We ran DFT (LDA) on (Zn, Ta) co-doped layered hexagonal GaN with 4.17% Zn and 2.08% Ta on the cation sites, layers held flat (unstressed, disorder represented by a single Ga45Zn2TaN48 quasirandom cell) (remark: not checked against measurements) and found that its total energy relative to the wurtzite structure is 439.1 meV per formula unit.
When an O atom (neighbours Ga at 2.03 Å (which has 5 O), In at 2.04 Å (4 O), In at 2.22 Å (6 O); 2.34 Å from the defect) at an O vacancy (charge +2; the missing O was bonded to 2 In and 1 Ga; nearest metals In at 2.3 Å, In at 2.5 Å, Ga at 3.0 Å, In at 3.2 Å and Ga at 3.4 Å) in non-crystalline InGaZnO4 is calculated with LAK with a full core hole on r2SCAN geometries (remark: such values missed their lab check; a learned potential made the glass), the O K-edge absorption onset shift relative to the same atom without the defect is -0.82 eV and the O K-edge XAS spectral centroid relative to that of the same atom in the absence of the defect is -0.62 eV.
When N on As's site next to a vacancy of As in zinc-blende GaAs in F-43m (charge -1, C1 symmetry) is calculated with HSE06 at r2SCAN's lattice, the mean N–Ga distance over 4 neighbors of the defect N atom in a 64-site cell with one k-point is 2.073 Å.
We ran HSE06 on r2SCAN geometries on an O atom (bonded to 1 In and 2 Ga; 2.54 Å from the defect) at an O vacancy holding one H (charge -1; as H on metal; the missing O was bonded to 1 In and 2 Ga; nearest metals Ga at 1.5 Å, Ga at 1.7 Å, In at 2.7 Å, Zn at 3.1 Å and In at 3.5 Å) in a-In–Ga–Zn–O with cation ratio In:Ga:Zn = 1:3:2 (remark: such values missed their lab check; a learned potential made the glass; metals trap two of the electrons, and in HSE06 such forms are almost never as stable as charge +1) and found that its nuclear quadrupole coupling constant C_Q of ¹⁷O is 5.19 MHz.
When [Ta(NCS)(OH)4(H2O)] in aqueous solution (distorted octahedral, singlet, ligand bound by 1 N; ligand, in any protonation state: thiocyanate) is calculated with ωB97M-V/SMD//B3LYP-D4 with no outer waters, the WBI between Ta and the ligand's donor N is 0.49, the min. Ta–O(hydroxo) Wiberg bond order (WBO) is 0.89, the maximum Ta–OH Wiberg bond index is 0.99 and the WBI(Ta–OH₂) is 0.28.
We ran B2GP-PLYP-D3(BJ)//ωB97X-D3(BJ) on the gas-phase dissociative ionization e⁻ + SnF(dmamp) → Sn(dmamp)⁺ + F + 2 e⁻ (dmamp: 1-dimethylamino-2-methyl-2-propoxo) (remark: not checked against measurements) and found that its Eth (thermochemical, 0 K) is 10.71 eV.
We ran harmonic transition-state theory on optB88-vdW//rev-vdW-DF2 on the reaction CH2C(O)CHCO* + O* → CHC(O)CHCO* + OH* on Ru(10-11) (remark: the same calculation in rev-vdW-DF2 missed its lab check on barriers) and found that its log10 of the forward rate coefficient in s⁻¹ per surface site at 200 °C, for unit coverages of the reactants is -3.9, its log10 of the forward rate coefficient in s⁻¹ per surface site at 300 °C, for unit coverages of the reactants is -1.0, its log10 of the forward rate coefficient in s⁻¹ per surface site at 400 °C, for unit coverages of the reactants is 1.1 and its log10(k_rev/s⁻¹) at 300 °C, per site at unit coverages is 5.1.
When the band of the wag of SiH2 bonded to two Si (one mode per cell) at the reacting site after the step SiH2(g) → SiH2* (at the two atoms of one dimer (bare Si and bare Si)) on clean Si(001)-2×1 (2.4 nm² cell) is calculated with r2SCAN+rVV10 (remark: not checked against measurements; this method's intensities are noisy on Si and Ge, and weak ones by twofold or more; the product may have lower forms), the IR intensity per cell from the dynamic dipole normal to the surface is 0.0 km/mol.
When O interstitial in 1:2:1 (In:Ga:Zn) amorphous In-Ga-Zn oxide (at a site where it rests at charge 0 as a peroxide ion, with O bonded to In at 2.11 Å, Zn at 2.11 Å, and O bonded to Ga at 1.85 Å, In at 2.32 Å) is calculated with HSE06 (relaxed in HSE06) (remark: a learned potential made the glass; not checked against measurements, and a related check on crystals missed; one site in one model), the effective Hubbard correlation energy U of the defect is -0.64 eV.
When the second transition state in the aqueous cleavage of the Si-O bond of SiF3-OSi(OH)F2 (a cluster model of SiO2) by water (3 further explicit waters, in pure water, associative path; at this point: H transfer) is calculated with ωB97M-V/SMD//B3LYP-D4, the Wiberg index of the scissile Si–O bond to the leaving group is 0.65, the IAO charge on the central Si atom is 2.04 e and the leaving-oxygen IAO charge is -1.03 e.
We ran DFT-r2SCAN on a pair of substitutional molybdenum (replacing copper) and interstitial carbon atoms in copper in Fm-3m (108-atom host supercell) and found that its d(Mo–C) in the lowest-energy structure found is 1.88 Å.
We ran HSE06 on r2SCAN geometries on interstitial Li at the I2 stacking fault on (0001) in CdS in P63mc (charge +1) (remark: not checked against measurements) and found that its minimum segregation energy over sites in the planar fault, for the side of the polar fault on which the defect has the lower energy, negative if bound to the fault is -0.210 eV.
We ran HSE06 ΔSCF on r2SCAN+rVV10 geometries on a Ta atom (in Cl4Ta; bonded to 4 Cl, and to 3 O of the surface) of the adsorbed product of the step O-H* + TaCl5 → O-TaCl4* + HCl on hydroxylated α-Al2O3(0001) (15.3 bridging OH/nm²) (surface coverage 0.73 nm⁻²) (remark: not checked against measurements; the product may have lower forms; less sure for a transition metal in a compound) and found that its Ta 4f7/2 chemical shift referenced to the tantalum atom bonded to 5 Cl in the free TaCl5 molecule is -2.95 eV.
When O2 adsorbed on bare monoclinic HfO2(001) (coverage 0.95 per nm², intact) is calculated with r2SCAN+rVV10 (remark: the surface is metastable, as it has a lower form), the adsorbate charge state from Bader charge analysis (net charge, electron gain negative) is -0.75 e, the vacuum level shift ΔE_vac due to adsorption is 0.19 eV and the adsorbate magnetic moment, Hirshfeld spin analysis, magnitude is 0.00 μB.
We ran LAK ΔSCF on r2SCAN geometries on a Ga atom (neighbours O at 1.86, 1.91, 1.94, 1.95 and 2.14 Å; nearest metal Zn at 2.89 Å) in a-In–Ga–Zn–O with cation ratio In:Ga:Zn = 5:1:6 (non-defective cell, melt-quench realization 2) (remark: not checked against measurements; a learned potential made the glass) and found that its core-electron binding energy shift ΔCEBE of Ga 2p from the Ga mean in the defect-free film is 0.11 eV.
When a free-standing (001) film of 6 cation layers cut from polar orthorhombic (Pca21) ZrO2 (polar axis c, with 1 × (O replaced by N on the positive face and O replaced by F on the negative face) per 27 Å² cell) is calculated with HSE06 on r2SCAN+rVV10 geometries (remark: not checked against measurements; the k-mesh can miss a band edge), the electron affinity χ of the positively poled surface, referenced to the bulk conduction band minimum is 3.44 eV and the Eea relative to the bulk conduction-band edge (negatively polarised face) is 2.81 eV.
We ran HSE06 on r2SCAN geometries on an O atom (neighbours Ga at 1.84 Å (which has 4 O), Ga at 1.89 Å (3 O), Ga at 1.94 Å (5 O); 2.78 Å from the defect) at an O vacancy (charge +1; the missing O was bonded to 3 Ga; nearest metals Ga at 1.6 Å, Ga at 2.3 Å, Ga at 2.5 Å, Ga at 2.9 Å and Ga at 3.3 Å) in a-GaZnO (Ga:Zn = 5:1) (remark: a learned potential made the glass; it may ionize in a larger cell; this form is never the stable one in HSE06) and found that its local s spin magnetization inside the PAW sphere is 0.008 electrons and its atomic p spin population (PAW sphere) is 0.029 electrons.
We ran r2SCAN ΔSCF on an In atom (neighbours O at 2.03, 2.05, 2.06 and 2.12 Å; nearest metal In at 3.33 Å; 2.32 Å from the defect) at an O vacancy (charge +2; the missing O was bonded to 4 In; nearest metals In at 2.2 Å, In at 2.3 Å, In at 2.3 Å, In at 2.7 Å and In at 3.6 Å) in amorphous In2O3 (remark: not checked against measurements; a learned potential made the glass; includes a lasting rearrangement of the glass; without the cell's charged background, about 0.2 eV higher per unit of positive charge) and found that its core-electron binding energy shift ΔCEBE of In 3d from the In mean in the defect-free film is 0.08 eV.
When lone Sb atom on a substrate-free h-BN monolayer with a four-atom hole left by taking out one N and its three nearest neighbours is calculated with RPBE on r2SCAN+rVV10 geometries (remark: not checked against measurements; the top is a crossing of two electronic states; assumes that the spin changes freely; leaving the opening costs more), the permeation barrier across the sheet, referenced to the landing site is 0.17 eV.
When the elementary step Rh(CH2CHCH2)3* → Rh(CH2CHCH2)2* + CH2CHCH2* over Rh(111) in the presence of 5.7 preadsorbed NH species per nm² (slab area 1.57 × 10⁻¹⁴ cm² per cell) is calculated with RPBE//rev-vdW-DF2 (remark: no saddle, and the path may rise further; the reactant is unbound in this method, so this means little), the E_max(proposed path) − E(adsorbed reactant) is 1.61 eV.
We ran RPBE on 5-atom Pd nucleus on a Ta(110) substrate (lowest-energy geometry found, no chemical reaction with the support) (remark: the same calculation in r2SCAN+rVV10 missed its lab check; this method wrongly makes the bulk metal magnetic) and found that its per-atom energy with the bulk metal as zero is -1.27 eV.
When the reaction [C7H17NO2Si]H* + Hf(NMe2)4 → [C7H17NO2Si]Hf(NMe2)3* + HNMe2 (Hf(NMe2)4 = tetrakis(dimethylamido)hafnium) at a full inhibitor layer of (3-aminopropyl)triethoxysilane (bound by APTES + H* → SiC7H18NO2* + C2H6O; 1.4 per nm²) on amorphous SiO2 with 4.1 OH per nm² (1.45 nm² cell, gas at 10 Pa) is calculated with transition-state theory on ωB97M-V//r2SCAN+rVV10 (remark: not checked against measurements; a higher saddle may lie on the way; one patch of a glass that a learned potential made; the slab has a lower form; with estimated vibrations), the log10 of the rate constant from the adsorbed state in s⁻¹ at 250 °C is 7.6.
We ran DFT-HSE06 on Sc-substituted wurtzite GaN (50% cation-site substitution) (unstressed, disorder represented by a single Ga24Sc24N48 quasirandom cell) (remark: this method missed its lab check) and found that its computed VBM–CBM gap (counting any defect levels) is 3.88 eV.
When imidazole adsorbed on clean W(110) (surface cell area 1.13 nm², p = 10 Pa) is calculated with transition-state theory on rev-vdW-DF2//r2SCAN+rVV10 (remark: this method missed its lab check on desorption), the common logarithm of the fraction of sites occupied by the intact molecule at equilibrium at 250 °C, disregarding reactions is 0.0.
We ran PBEsol on r2SCAN geometries on Ni dissolved interstitially in low-k organosilicate glass (SiCOH) with two CH3 groups for every three Si (Fermi level at the middle of the band gap) (remark: not checked against measurements; the glass is a bond-switching model; a higher charge may be more stable) and found that its charge state with the lowest formation energy is 0.00 e.
When Ce on B's site in h-BN in P63/mmc is calculated with r2SCAN+rVV10, the distance between Ce and its nearest neighbor N in the +1 charge state is 2.11 Å, the off-center displacement of Ce (charge state +1) is 1.09 Å, the distance between Ce and its nearest neighbor N in the 0 charge state is 2.21 Å, the off-center displacement of Ce (charge state 0) is 1.13 Å, the distance between Ce and its nearest neighbor N in the -1 charge state is 2.22 Å and the off-center displacement of Ce (charge state -1) is 1.20 Å.
When the gas-phase dissociative electron attachment e⁻ + AsOCl → AsCl + O⁻ is calculated with PBE0-D3(BJ)//ωB97X-D3(BJ) (remark: not checked against measurements), the Eth (thermochemical, 0 K) is 3.62 eV.
We ran DFT-r2SCAN on the Mg interstitial in bixbyite scandium sesquioxide (remark: the spin is unsure; a lower state may be missing) and found that its number of unpaired electrons per defect of charge +2 is 0.0, its number of unpaired electrons per defect of charge +1 is 1, its number of unpaired electrons per defect of charge 0 is 0.0 and its local magnetic moment on the Mg atom in charge state +1, within its PAW sphere is 0.00 μB.
We ran LAK ΔSCF on r2SCAN geometries on an O atom (neighbours Ga at 1.87 Å (which has 4 O), Zn at 1.96 Å (4 O), In at 2.17 Å (6 O), Zn at 2.24 Å (5 O)) in a-In–Ga–Zn–O with cation ratio In:Ga:Zn = 1:3:6 (non-defective cell, melt-quench realization 3) (remark: not checked against measurements; a learned potential made the glass) and found that its core-electron binding energy shift ΔCEBE of O 1s from the O mean in the defect-free film is 0.03 eV.
When the transfer of one hydrogen atom from adsorbed MoO(NH3)Cl4 to the Mo/N-terminated β-Mo2N(001) surface to leave adsorbed MoO(NH2)Cl4 is calculated with rev-vdW-DF2 (remark: a much lower path may exist), the stretched N-H bond length in the TS geometry (bond breaking) is 1.40 Å, the absolute value of the transition-state imaginary frequency, frozen slab is 1409 cm⁻¹, the net atomic Bader charges summed over the adsorbate in the transition state is -1.92 e and the ZPE correction to Ea,fwd is -0.16 eV.
When aqueous-phase silicon–nitrogen bond hydrolysis assisted by HF in silicon nitride modeled as the Si(NHSiH3)2F-NHSiH3 cluster (microsolvated by 3 extra waters, 1 mol/L etchant, associative route) is calculated with ωB97M-V/SMD//B3LYP-D4 (remark: this method missed its lab check; ωB97M-V's Si-N barriers are far below those from measured etch rates), the gas-phase electronic energy term in the Gibbs free energy barrier ΔG‡ at 25 °C is 99.9 kJ/mol, the solvation part of ΔG_act (continuum model, T = 25 °C) is -16.6 kJ/mol, the zero-point correction to the Gibbs free energy barrier at 25 °C is -20.7 kJ/mol, the thermal enthalpy component of the free energy barrier at 25 °C is -2.6 kJ/mol and the −TΔS‡ at 25 °C is 4.7 kJ/mol.
When a single Bi atom inserted into an amorphous SiCN:H network with 39 at.% H (charge state +2, averaged over the lowest-energy site in each cell) is calculated with DFT-r2SCAN (remark: the glass is a bond-switching model), the q_Bader(Bi) is 1.04 e and the total magnetisation is 1 μB.